DFT results

isolated Mo⁰–La⁰ atom pair, lowest electronic state found, spin-unrestricted
functional: scalar-relativistic Hartree-Fock
remark: unlike r2SCAN's
net number of unpaired spins (0.35 Å apart): 3
net number of unpaired spins (0.7 Å apart): 5
net number of unpaired spins (1.8 Å apart): 3

isolated C⁰–F⁰ atom pair, lowest electronic state found, spin-unrestricted
functional: scalar-relativistic Hartree-Fock
remark: unlike r2SCAN's
net number of unpaired spins (0.125 Å apart): 3
net number of unpaired spins (0.35 Å apart): 3

an isolated pair of neutral La and Ta atoms, lowest electronic state found, spin-unrestricted
functional: scalar-relativistic ωB97M-V
remark: unlike r2SCAN's
net number of unpaired spins (1.5 Å apart): 2
net number of unpaired spins (1.6 Å apart): 2
net number of unpaired spins (1.8 Å apart): 2

isolated H⁰–Cs⁰ atom pair, lowest electronic state found, spin-unrestricted
functional: scalar-relativistic r²SCAN
net number of unpaired spins (0.9 Å apart): 2
net number of unpaired spins (1 Å apart): 2
net number of unpaired spins (1.1 Å apart): 2
net number of unpaired spins (1.2 Å apart): 0.00
net number of unpaired spins (1.3 Å apart): 0.00
net number of unpaired spins (1.4 Å apart): 0.00

isolated Ru⁰–Pt⁰ atom pair, lowest electronic state found, spin-unrestricted
functional: scalar-relativistic MP2
remark: unlike r2SCAN's
net number of unpaired spins (1.4 Å apart): 0.00
net number of unpaired spins (1.8 Å apart): 2

isolated Co⁰–Se⁰ atom pair, lowest electronic state found, spin-unrestricted
functional: scalar-relativistic r²SCAN
net number of unpaired spins (0.25 Å apart): 1
net number of unpaired spins (0.3 Å apart): 1
net number of unpaired spins (0.35 Å apart): 3
net number of unpaired spins (0.4 Å apart): 3
net number of unpaired spins (0.45 Å apart): 3
net number of unpaired spins (0.5 Å apart): 3

isolated C⁰–S⁰ atom pair, lowest electronic state found, spin-unrestricted
functional: scalar-relativistic r²SCAN
net number of unpaired spins (0.07 Å apart): 4
net number of unpaired spins (0.1 Å apart): 4
net number of unpaired spins (0.125 Å apart): 2
net number of unpaired spins (0.2 Å apart): 2
net number of unpaired spins (0.25 Å apart): 2
net number of unpaired spins (0.3 Å apart): 2

isolated He⁰–Ba⁰ atom pair, lowest electronic state found, spin-unrestricted
functional: scalar-relativistic LDA
remark: unlike r2SCAN's
net number of unpaired spins (0.7 Å apart): 0.00
net number of unpaired spins (0.8 Å apart): 0.00
net number of unpaired spins (0.9 Å apart): 0.00
net number of unpaired spins (1 Å apart): 0.00
net number of unpaired spins (1.1 Å apart): 0.00

isolated Te⁰–Tl⁰ atom pair, lowest electronic state found, spin-unrestricted
functional: scalar-relativistic r²SCAN
net number of unpaired spins (1.6 Å apart): 1
net number of unpaired spins (1.8 Å apart): 1
net number of unpaired spins (2 Å apart): 1
net number of unpaired spins (2.2 Å apart): 1
net number of unpaired spins (2.4 Å apart): 1

isolated C⁰–Ge⁰ atom pair, lowest electronic state found, spin-unrestricted
functional: scalar-relativistic r²SCAN
net number of unpaired spins (0.9 Å apart): 0.00
net number of unpaired spins (1 Å apart): 0.00
net number of unpaired spins (1.1 Å apart): 0.00
net number of unpaired spins (1.2 Å apart): 0.00
net number of unpaired spins (1.3 Å apart): 0.00
net number of unpaired spins (1.4 Å apart): 0.00

isolated Ga⁰–Br⁰ atom pair, lowest electronic state found, spin-unrestricted
functional: scalar-relativistic r²SCAN
net number of unpaired spins (0.25 Å apart): 0.00
net number of unpaired spins (0.3 Å apart): 2
net number of unpaired spins (0.35 Å apart): 2
net number of unpaired spins (0.4 Å apart): 2
net number of unpaired spins (0.45 Å apart): 2
net number of unpaired spins (0.5 Å apart): 2

isolated Ar⁰–Hf⁰ atom pair, lowest electronic state found, spin-unrestricted
functional: scalar-relativistic MP2
remark: unlike r2SCAN's
net number of unpaired spins (1 Å apart): 0.00
net number of unpaired spins (1.2 Å apart): 2
net number of unpaired spins (1.3 Å apart): 2
net number of unpaired spins (1.4 Å apart): 2
net number of unpaired spins (1.5 Å apart): 2